| Formula | Case | Theory | Remark | Mean anion displacement relative to the cations [Å] | Effective charge per anion over the polarization reversal path [e] |
|---|---|---|---|---|---|
| Hf0.5Zr0.5O2 (polar orthorhombic Pca2₁) doped with Sr on 3.12% of the cation sublattice and charge-balanced by vacancies on 1.56% of O sites | (001) thin film, in-plane biaxial strain +1%, one Zr16Hf15SrO63 quasirandom supercell, homogeneous ferroelectric switching along the Pbcm path in which O²⁻ penetrates the cation planes | r²SCAN+rVV10 | - | 0.702 | -2.05 |
| tin-doped ZrO2 in the polar Pca2_1 phase, Sn on 6.25% of cation sites | (001) film, 0% biaxial strain, Zr30Sn2O64 SQS cell, homogeneous polarization switching with polar and spacer layers interchanged | r²SCAN+rVV10 | - | 0.557 | -1.96 |
| wurtzite-structure Zn0.67Mg0.33O with 4.17% cation-site occupancy by germanium and 4.17% charge-compensating metal-site vacancies | zero stress, one Zn28Mg16Ge2O48 SQS supercell, coherent switching path through the planar layered-hexagonal structure | r²SCAN+rVV10 | - | 1.139 | -2.03 |
| Sr/Si co-substituted wurtzite AlN with cation-site fractions of 12.5% Sr and 12.5% Si | zero stress, one Al36Sr6Si6N48 SQS supercell, coherent switching path through the planar layered-hexagonal structure | r²SCAN+rVV10 | - | 1.206 | -2.99 |
| wurtzite GaN with Ca on 25% of the cation sites and Sn on 25% of the cation sites | stress-free, one quasi-random Ga24Ca12Sn12N48 cell, uniform polarization reversal through the layered hexagonal structure | r²SCAN+rVV10 | - | 1.237 | -3.01 |
| polar orthorhombic (Pca21) ZrO2 with Ti on 12.5% of the cation sites | (001) film at +2% biaxial strain, one quasi-random Zr28Ti4O64 cell, uniform polarization reversal with the polar and spacer layers swapping roles | r²SCAN+rVV10 | - | 0.391 | -1.87 |
| HfO2 (polar orthorhombic Pca2₁) doped with Y on 6.25% of the cation sublattice and charge-balanced by vacancies on 1.56% of O sites | (001) thin film, in-plane biaxial strain -3%, one Hf30Y2O63 quasirandom supercell, homogeneous ferroelectric switching along the Pbcm path in which O²⁻ penetrates the cation planes | r²SCAN+rVV10 | - | 0.694 | -1.95 |
| polar orthorhombic (Pca21) Hf0.75Zr0.25O2 with Sr on 3.12% of the cation sites and compensating vacancies on 1.56% of the O sites | stress-free, one quasi-random Hf23Zr8SrO63 cell, uniform polarization reversal through the tetragonal structure | r²SCAN+rVV10 | - | 0.534 | -1.96 |
| ZrO2 (polar orthorhombic Pca2₁) doped with Ga on 6.25% of the cation sublattice and charge-balanced by vacancies on 1.56% of O sites | (111) thin film, in-plane biaxial strain +2%, one Zr30Ga2O63 quasirandom supercell, homogeneous ferroelectric switching along the Pbcm path in which O²⁻ penetrates the cation planes | r²SCAN+rVV10 | - | 0.853 | -2.02 |
| Li/Hf co-substituted wurtzite AlN with cation-site fractions of 12.5% Li and 25% Hf | zero stress, one Al30Hf12Li6N48 SQS supercell, coherent switching path through the planar layered-hexagonal structure | r²SCAN+rVV10 | - | 0.956 | -3.03 |
| HfO2 (polar orthorhombic Pca2₁) doped with Be on 3.12% of the cation sublattice and charge-balanced by vacancies on 1.56% of O sites | (001)-oriented film at -2% epitaxial strain, biaxial, one Hf31BeO63 special quasirandom structure, uniform switching through the t-phase | r²SCAN+rVV10 | the tetragonal structure is distorted | 0.561 | -2.03 |
| Hf0.5Zr0.5O2 (polar orthorhombic Pca2₁) doped with Ca on 6.25% of the cation sublattice and charge-balanced by vacancies on 3.12% of O sites | (111) film, -2% biaxial strain, Hf15Zr15Ca2O62 SQS cell, homogeneous polarization switching with polar and spacer layers interchanged | r²SCAN+rVV10 | - | 0.532 | -1.98 |
| silicon-doped Hf0.75Zr0.25O2 in the polar Pca2_1 phase, Si on 3.12% of cation sites | stress-free, single Hf23Zr8SiO64 special quasirandom structure, collective polarization reversal through the nonpolar tetragonal intermediate | r²SCAN+rVV10 | the tetragonal structure is distorted | 0.518 | -1.94 |
| polar orthorhombic (Pca21) HfO2 with Gd on 12.5% of the cation sites and compensating vacancies on 3.12% of the O sites | (001) film at 0% biaxial strain, one quasi-random Hf28Gd4O62 cell, uniform polarization reversal through the tetragonal structure | r²SCAN+rVV10 | - | 0.409 | -1.98 |
| Pca2₁ Hf0.5Zr0.5O2 with La on 6.25% and Ta on 6.25% of the cation sites | (001) film, +2% biaxial strain, Hf14Zr14La2Ta2O64 SQS cell, homogeneous polarization switching with polar and spacer layers interchanged | r²SCAN+rVV10 | - | 0.500 | -1.88 |
| wurtzite ZnS with Cd on 33.3% of the cation sites | stress-free, one quasi-random Zn32Cd16S48 cell, uniform polarization reversal through the layered hexagonal structure | r²SCAN+rVV10 | - | 1.601 | -1.98 |
| Pca2₁ ZrO2 with La on 12.5% and W on 6.25% of the cation sites | no applied stress, one quasirandom Zr26La4W2O64 supercell, single-domain homogeneous reversal, Pbcm-mediated, O crossing from one side of the cation planes to the other | r²SCAN+rVV10 | - | 0.808 | -2.02 |
| Pca2₁ HfO2 with Sc on 6.25% and V on 6.25% of the cation sites | stress-free, single Hf28Sc2V2O64 special quasirandom structure, collective polarization reversal through the nonpolar tetragonal intermediate | r²SCAN+rVV10 | the tetragonal structure is distorted | 0.490 | -1.89 |
| Cd-substituted wurtzite ZnO (8.33% cation-site substitution) | biaxially strained (-2%) (0001) film, single Zn44Cd4O48 SQS, coherent polarization reversal through the layered hexagonal phase | r²SCAN+rVV10 | - | 1.397 | -1.95 |
| Pca2₁ HfO2 with Sc on 3.12% and V on 3.12% of the cation sites | no applied stress, one quasirandom Hf30ScVO64 supercell, single-domain homogeneous reversal, Pbcm-mediated, O crossing from one side of the cation planes to the other | r²SCAN+rVV10 | - | 0.722 | -2.05 |
| Pca2₁ HfO2 with Sr on 3.12% and Mo on 3.12% of the cation sites | no applied stress, Hf30SrMoO64 quasirandom supercell (one configuration), homogeneous reversal via polar-spacer layer interchange | r²SCAN+rVV10 | - | 0.568 | -1.95 |
| tin-doped HfO2 in the polar Pca2_1 phase, Sn on 6.25% of cation sites | (001) film, 0% biaxial strain, Hf30Sn2O64 SQS cell, homogeneous polarization switching with polar and spacer layers interchanged | r²SCAN+rVV10 | - | 0.561 | -1.94 |
| orthorhombic Pca2_1 ZrO2:Sr (3.12% of cation sites) with compensating vacancies on 1.56% and additional uncompensated vacancies on 3.12% of the O sites | stress-free, single Zr31SrO61 special quasirandom structure, collective polarization reversal through the nonpolar tetragonal intermediate | r²SCAN+rVV10 | - | 0.513 | -1.98 |
| titanium-doped Hf0.25Zr0.75O2 in the polar Pca2_1 phase, Ti on 3.12% of cation sites | no applied stress, Zr24Hf7TiO64 quasirandom supercell (one configuration), homogeneous reversal via polar-spacer layer interchange | r²SCAN+rVV10 | - | 0.569 | -1.97 |